hydroxylated m-HfO₂(1̄11) with 2.3 terminal and 2.3 bridging OH groups per nm², band of the bend of CH bonded to two C and Hf (mixed with the C-C stretch of CH bonded to two C and Hf; the highest in wavenumber of 6 such; 4 modes per cell) at the reacting site after the step O-H* + HfCp2Cl2 → O-Hf(C5H5)2Cl* + HCl, 1.3 nm² surface cell / PBEsol (remark: not checked against measurements; the product may have lower forms) / integrated IR absorption intensity per cell, polarised along the surface normal 2.8 km/mol
luzonite Ga₃AlAs₄, yttrium-for-aluminum substitution, atomically ordered alloy / DD-RSH-CAM / sole stable charge state 0.00 e
α-cristobalite SiO₂(101) at a hydroxyl coverage of 4.9 nm⁻² (one OH per silanol Si), reaction O-SiH2(SiH3)* + H2O → O-SiH2(OH)* + SiH4 (co-reactant's ligand exchange; following O-H* + Si3H8 → O-SiH2(SiH3)* + SiH4; the grafted Si is bonded to one O of the surface), cell area 1.63 nm² / r2SCAN+rVV10 / ZPE(TS) − ZPE(adsorbed reactants) -0.06 eV / zero-point correction to ETS − E(separated reactants) 0.05 eV / zero-point energy correction to the adsorption energy before reaction 0.10 eV / zero-point energy correction to the reaction energy (separated reactants to separated products) 0.02 eV
wurtzite BeO, silver diffusing interstitially, path: the lowest for long-range travel within one plane, charge 0 / r²SCAN (remark: a rival form or path lies close; the supercell may bias an open shell's anisotropy; not checked against measurements) / ∂Em/∂ε_biax in the (001) plane, tensile strain positive -117 meV/% / min. dE_m/dε over orientations (uniaxial stress ∥ [100], tensile ε > 0) -100 meV/% / max. dE_m/dε over orientations (uniaxial stress ∥ [100], tensile ε > 0) 15 meV/%
a-HfO₂ between two TaN(001) contacts (4.8 extra O/nm²), O atom (bonded to 1 Al at 1.78 Å and 2 Hf at 2.03 to 2.15 Å; bonded to the added Al; 1.7 Å into the amorphous HfO2 from the electrode's outer plane) at Al on Ta's site (in the electrode's outer plane) in a stack / r2SCAN ΔSCF (remark: atoms' shifts narrowly missed their lab check; one small model of the interface; the stack has a lower, rebuilt form) / O 1s chemical shift relative to the same atom in the absence of the defect 0.07 eV
zinc-blende SiGe (F-43m), B on Ge's site next to P on Si's site, an ordered alloy, charge 0, C3v symmetry, local vibrational mode: the 5th highest of 5, in a phonon gap / r²SCAN (remark: its lab check passed, but had no case like this) / isotopic shift Δν in the harmonic approximation (¹⁰B relative to ¹¹B at the B atom of the defect) 1.3 cm-1
reaction Ni(EtCp)2* + O* → Ni(EtCp)* + cyclo[C(CH2CH3)(O)CHCHCHCH]* on Ni(111) / harmonic transition-state theory on r2SCAN+rVV10//rev-vdW-DF2 (remark: the same calculation in rev-vdW-DF2 missed its lab check on barriers; the path may rise further; only an estimate, as no saddle converged) / lg(kf/s⁻¹) at 200 °C, site-normalised, unit coverages 8.6 / lg(kf/s⁻¹) at 300 °C, site-normalised, unit coverages 9.2 / lg(kf/s⁻¹) at 400 °C, site-normalised, unit coverages 9.6 / 300 °C reverse rate constant per site at unit coverages, log10(k/s⁻¹) 3.5
diffusion of the Si self-interstitial along the (112)[1-10] symmetric tilt grain boundary in C11b WSi2 / PBEsol (remark: not checked against measurements) / migration barrier in the easiest direction minus the bulk's, plus the segregation energy -3.75 eV
EtOH adsorbed on hydroxylated α-Al2O3(1-102), with 4.1 terminal OH and 4.1 bridging OH per nm², coverage 0.82 per nm², intact / HSE06-D3//r2SCAN+rVV10 (remark: not checked against measurements) / adsorption energy E_ads (negative = exothermic) -1.81 eV
clean Si(100)-p(2×2) (buckled dimers) + 5.1 HBr/nm², recoil ejection of SiHBr from the surface, T = 0 K, supercell area 1.18 nm², outward normal recoil of the whole SiHBr species, with its Si atom 2.12 Å deeper than the topmost atom and 2 Si–Si bonds to the surface / r²SCAN (remark: Bader's method divides the host's own bonds unreliably) / Bader partial charge on the recoil silicon atom before it is kicked 1.24 e / average Bader charge on the bonded Si neighbours prior to recoil -0.02 e
4H-SiC (P63mc), S on C's site, 4H polytype, charge +1, spin 1/2, on the hexagonal site of C, about Cs symmetry, nucleus: Si with 3 C at 1.84 Å and 1 S at 2.31 Å, with the most spin / DD-PBE0 on HSE06 geometries / Voronoi spin population of the atom 0.221 electrons
amorphous InGaZnO₄ cooled from the melt at 270 K/ps, In atom (bonded to 4 O; 3.87 Å from the defect) at an O vacancy with one H 4.0 Å away (charge -1; as H on metal; the missing O was bonded to 2 In and 1 Ga; the metals nearest to the vacant site are Zn at 1.7 Å, In at 2.0 Å, In at 2.5 Å, Zn at 3.0 Å and Ga at 3.5 Å) / HSE06 on r2SCAN geometries (remark: such values missed their lab check, which had only other elements; a learned potential made the glass; it may ionize in a larger cell; metals trap two of the electrons, and in HSE06 such forms are almost never as stable as charge +1) / quadrupole coupling constant C_Q of ¹¹⁵In 203 MHz
B4 ZnO, arsenic-for-oxygen substitution, μ_tot(q = +5) = 0 μB, μ_tot(q = +4) = 1 μB, q = +5 in a metastable atomic configuration / HSE06 (remark: it has rearranged away from the named sites; one charge is never the lowest (negative U); the same atoms are lower as another defect; an unsure charge correction; one vibration describes it poorly; such values missed their lab check) / Huang-Rhys parameter for charge state +5, from the relaxed geometry of charge state +4 60 / effective phonon energy ħΩ in charge state +5, along the +5/+4 configuration coordinate 37 meV / effective phonon energy ħΩ in charge state +4, along the +5/+4 configuration coordinate 17 meV
gas-phase ligand-exchange reaction SiF₂(CH₃)₂ + Al(CH₃)₃ → SiF(CH₃)₃ + Al(CH₃)₂F / transition-state theory with Eckart tunneling on ωB97M-V//ωB97X-D3(BJ) (remark: not checked against measurements) / log₁₀[k∞(100 °C)/(cm³ molec⁻¹ s⁻¹)] -23.6 / log₁₀[k∞(200 °C)/(cm³ molec⁻¹ s⁻¹)] -21.8 / log₁₀[k∞(300 °C)/(cm³ molec⁻¹ s⁻¹)] -20.7 / log₁₀[k∞(400 °C)/(cm³ molec⁻¹ s⁻¹)] -19.8
InAlP2 (P-4m2) with Si on 12.5% of the In sites (1.4×10²¹ cm⁻³), ordered alloy, periodic array of neutral dopants, at the undoped r2SCAN lattice, no spin-orbit coupling / HSE06 on r2SCAN geometries (remark: this method missed its lab check) / cc component of the optical mass tensor for undoped host bands rigidly filled to the same electron density 0.365 m0 / conductivity effective mass perpendicular to c (pristine host, rigid-band model, same electron density) 0.487 m0
near-interface Ge dangling bond backed by three O, GeO₂ on Ge(110), 2.0 Å into the amorphous GeO2 from interface 2, total charge 0, reaction: Ge• + H2 → Ge-H + H / HSE06 (remark: one path at one site in one model; not checked against measurements) / IS energy referenced to the separated reactants, neutral dangling bond and gas-phase H₂ 0.03 eV / energy at the top of the minimum-energy path relative to the unreacted neutral dangling bond and isolated H₂ 1.20 eV / EFS − E(DB⁰) − E(H₂, gas) 1.14 eV / ΔE_rxn (separated reactants → separated products) 1.10 eV